Compound	Case	Functional	Remark	Result
the reaction Ni(CO)2* → Ni(CO)* + CO* on Si-terminated NiSi2(111)	-	rev-vdW-DF2	this method missed its lab check	reaction barrier measured from the adsorbed reactant 0.72 eV
reaction Ti(N(CH3)2)(NH)* → Ti(HN(CH3)2)N* on N/Ti-terminated TiN(100)	-	r2SCAN+rVV10//rev-vdW-DF2	the same calculation in rev-vdW-DF2 missed its lab check	reaction barrier measured from the adsorbed reactant 2.24 eV
the reaction CH3CH2CH2* → CH3CH2CH* + H* on Si-terminated C54-TiSi2(111)	-	optB88-vdW//rev-vdW-DF2	the same calculation in rev-vdW-DF2 missed its lab check	reaction barrier measured from the adsorbed reactant 0.91 eV
cleavage of chlorine from surface-bound SiCl$_{2}$F, with SiClF and Cl both staying adsorbed, on tetragonal MoSi$_{2}$(112) terminated by silicon	-	RPBE//rev-vdW-DF2	the saddle has no imaginary mode on a rigid slab	reaction barrier measured from the adsorbed reactant 0.49 eV
reaction Ru(Cp)* → Ru* + (Cp)* on Ru/Si-terminated CsCl-type RuSi(110)	-	optB88-vdW//rev-vdW-DF2	the same calculation in rev-vdW-DF2 missed its lab check	reaction barrier measured from the adsorbed reactant 1.86 eV
dissociation of SiClN(C(CH$_{3}$)(NCH$_{3}$))(CH$_{3}$)* into Me-amd* and SiCl* on the Ni-terminated δ-Ni$_{2}$Si(100) surface (axes b < a < c)	Me-amd: N,N'-dimethylacetamidinate	RPBE//rev-vdW-DF2	-	reaction barrier measured from the adsorbed reactant 0.58 eV
the reaction Al(Me-amd)(CH3)2* → Al(CH3)2* + Me-amd* on Al-terminated θ-CuAl2(001)	Me-amd: N,N'-dimethylacetamidinate	rev-vdW-DF2	this method missed its lab check	reaction barrier measured from the adsorbed reactant 0.58 eV; apparent activation energy relative to the gas-phase reactant -1.19 eV
AlH(CH$_{3}$)$_{2}$Br* dissociation to AlH(CH$_{3}$)$_{2}$* + Br* on the (110) face of the γ phase of TiAl, Al-terminated	-	optB88-vdW//rev-vdW-DF2	the same calculation in rev-vdW-DF2 missed its lab check; a bond is so stretched that an adsorbate may be little more than its pieces; the barrier may be far too high, as the path may not begin at the reactant's lowest pose; an earlier saddle may be higher	reaction barrier measured from the adsorbed reactant 0.37 eV
reaction Mo((CH3)3CN)2Cl2* → Mo(CH3C(CH2)(CH3)N)((CH3)3CN)Cl2* + H* on Mo(110) precovered with 6.8 N per nm²	in-plane cell area 1.75 nm²	r2SCAN+rVV10//rev-vdW-DF2	the same calculation in rev-vdW-DF2 missed its lab check on clean surfaces' barriers; the surface itself rearranges; the layer rearranges into a higher form than its reference, and a lower one may exist; it may split as it lands	reaction barrier measured from the adsorbed reactant 1.16 eV
reaction Rh(C2H4)2(Cp)* → Rh(cyclo[CCHCHCHCH])(C2H4)2* + H* on Rh(111) precovered with 5.1 H per nm²	in-plane cell area 1.57 nm²	r2SCAN+rVV10//rev-vdW-DF2	the same calculation in rev-vdW-DF2 missed its lab check on clean surfaces' barriers; the slab's lower magnetic state isn't used	reaction barrier measured from the adsorbed reactant 0.62 eV; transition-state destabilisation relative to the clean surface, both energies referenced to the gas (positive = less stable) 0.04 eV
loss of one H atom from adsorbed CHCHCHCHCCHC to the Ir(111) surface, leaving CCHCHCHCCHC* and H*	-	optB88-vdW//rev-vdW-DF2	the same calculation in rev-vdW-DF2 missed its lab check	reaction barrier measured from the adsorbed reactant 0.61 eV
the reaction CH3CHCH3* → CH3CCH3* + H* on Co/Si-terminated CoSi(100)	-	optB88-vdW//rev-vdW-DF2	the same calculation in rev-vdW-DF2 missed its lab check	reaction barrier measured from the adsorbed reactant 0.52 eV
loss of one H atom from adsorbed CH$_{3}$C(CH)OH to the Cu(111) surface, leaving CH$_{2}$C(CH)OH* and H*	-	optB88-vdW//rev-vdW-DF2	the same calculation in rev-vdW-DF2 missed its lab check	reaction barrier measured from the adsorbed reactant 1.42 eV
breakup of surface-bound CHC into adsorbed CH and a C adatom on the (0001) face of ruthenium already carrying 5.9 iodine atoms per square nanometer	in-plane cell area 1.02 nm²	optB88-vdW//rev-vdW-DF2	the same calculation in rev-vdW-DF2 missed its lab check on clean surfaces' barriers	reaction barrier measured from the adsorbed reactant 1.15 eV; activation barrier for the back reaction starting from separately adsorbed products 1.45 eV; transition-state destabilisation relative to the clean surface, both energies referenced to the gas (positive = less stable) 1.23 eV
reaction Ni(Cp)* → Ni* + (Cp)* on Al/Ni-terminated NiAl(110) precovered with 2.1 I per nm²	in-plane cell area 0.94 nm²	rev-vdW-DF2	this method missed its lab check on clean surfaces' barriers; only an estimate, as no saddle converged	reaction barrier measured from the adsorbed reactant 1.64 eV; activation barrier for the back reaction starting from separately adsorbed products 0.62 eV; transition-state destabilisation relative to the clean surface, both energies referenced to the gas (positive = less stable) -0.21 eV
F atom transfer from adsorbed CH$_{3}$F to the Si-terminated CoSi$_{2}$(111) surface, leaving CH$_{3}$*	-	optB88-vdW//rev-vdW-DF2	the same calculation in rev-vdW-DF2 missed its lab check; only an estimate, as no saddle converged	reaction barrier measured from the adsorbed reactant 0.40 eV; apparent activation energy relative to the gas-phase reactant 0.17 eV
reaction cyclo[CCHCHCHCHCH]* → cyclo[CCCHCHCHCH]* + H* on Al-terminated Al$_{3}$Ti(110)	-	optB88-vdW//rev-vdW-DF2	the same calculation in rev-vdW-DF2 missed its lab check	reaction barrier measured from the adsorbed reactant 0.90 eV
step Sc(CH$_{3}$C(O)CHC(CH$_{2}$)O)* → Sc* + CH$_{3}$C(O)CHC(CH$_{2}$)O* on the Al/Sc-terminated Al$_{3}$Sc(111) surface	-	RPBE//rev-vdW-DF2	the saddle has no imaginary mode on a rigid slab; DFT didn't follow the whole path	reaction barrier measured from the adsorbed reactant 2.19 eV
reaction Rh(CH3C(O)CHC(CH2)O)(CO)2* → Rh(CO)2* + CH3C(O)CHC(CH2)O* on Si-terminated MnP-type RhSi(011) (axes b < a < c)	-	RPBE//rev-vdW-DF2	only an estimate, as no saddle converged	reaction barrier measured from the adsorbed reactant 0.05 eV
dissociation of adsorbed HCHO into adsorbed HCO and an adsorbed H atom on Si-terminated PtSi(011) (axes b < a < c)	-	RPBE//rev-vdW-DF2	-	reaction barrier measured from the adsorbed reactant 1.54 eV; apparent activation energy relative to the gas-phase reactant 0.03 eV
loss of one F atom from adsorbed SiF$_{3}$ to the W(110) surface, leaving SiF$_{2}$* and F*	-	rev-vdW-DF2	this method missed its lab check	reaction barrier measured from the adsorbed reactant 0.60 eV
reaction Mo((CH3)3CN)2(N(CH3)2)(NH2)* → Mo((CH3)3CN)2(HN(CH3)2)(NH)* on Mo/N-terminated β-Mo2N(001)	-	rev-vdW-DF2	this method missed its lab check	reaction barrier measured from the adsorbed reactant 2.05 eV
reaction Ta((CH3)3CNH)(NH)* → Ta((CH3)3CN)(NH)* + H* on N-terminated ε-TaN(10-11)	-	r2SCAN+rVV10//rev-vdW-DF2	the same calculation in rev-vdW-DF2 missed its lab check	reaction barrier measured from the adsorbed reactant 0.82 eV
*AlHCl2 → *AlCl2 + *H on the Al/Co-terminated CoAl(110) facet	-	optB88-vdW//rev-vdW-DF2	the same calculation in rev-vdW-DF2 missed its lab check	reaction barrier measured from the adsorbed reactant 0.04 eV; apparent activation energy relative to the gas-phase reactant -2.63 eV